{"compound": "YTi2Rh2", "space_group": "I4/mmm", "method": "optB88-vdW", "density of states within about 0.4 eV of the Fermi level [states/eV per atom]": 0.908}